Simulation summary

- Mg2Al2Se5 (P-3m1): PBE0 theoretical smallest direct gap 2.882 eV
- Sc2SeTe2 (R-3m): sX-LDA theoretical smallest direct gap 1.496 eV